Computed values

Task: estimate the r²SCAN result for LuGe2O5F [Pnma].
Answer: theoretical least direct gap 4.10 eV

Task: estimate the GGA-PBEsol result for palladium (Pd) [P-62m].
Answer: shear modulus 47 GPa and Young's modulus 130 GPa
Measurements on Pd (Fm-3m) find a Young's modulus of 123 GPa (polycrystal, 293 K). Measurements on Pd (fcc, Fm-3m) find a shear modulus of 44 GPa.